DFT results

WC run on W2MoVO8(010) in Cmmm, 3.4 Å thick film (remark: doubtful) finished: magnetic moment per atom = 0.5 μ_B/atom
GGA-PBEsol run on SrGa2Al in Pnma finished: Debye temperature derived from elastic moduli = 337.4 K
HSE run on InAl2As3 in P1, neutral antisite Al on the In sublattice (Al_In) (site 2 of 2), 24-atom cell, chemical potentials of the pure elements (remark: doubtful: it includes the strain energy of another functional's geometry) finished: E_form = -0.6 eV
GGA-PBEsol run on Zr2PdH2 in I4/mmm finished: density of states within about 0.2 eV of the Fermi energy = 0.606 states/eV per atom
HSE run on Mg2Pt4Pd2B in I4/mmm, (101) surface, 9.3 Å film (remark: doubtful) finished: density of states within about 0.2 eV of the Fermi energy = 0.345 states/eV per atom
WC run on Y5ScAs3Te3 in Cm (remark: doubtful: it includes the strain energy of another functional's geometry) finished: ΔE_mix vs. R-3m Sc2AsTe and R-3m Y2AsTe = 6.527 meV/atom
vdW-DF-cx run on ordered Sr0.5Ca0.5Se2 in P4/nbm finished: heat of formation = -1.5 eV/atom
optPBE-vdW run on Hf4BN3 in Pm-3m, neutral Hf vacancy (next to 6 N), 32-atom cell finished: density of states within about 0.4 eV of the Fermi energy = 0.216 states/eV per atom
HSE run on ordered InP0.6Sb0.4(100) in C2, 9.7 Å thick film finished: electron affinity = 3.1 eV
TASK run on BaAl2Se4 in Cccm finished: directionally averaged hole effective mass (harmonic mean) = 0.851 m_0
SCAN+rVV10 run on HfPt2S3Se3 in Cm, sheet, 3 layers finished: theoretical bandgap = 0.5 eV
rev-vdW-DF2 run on La4SiGeBr4 in P2/m finished: compression modulus = 25 GPa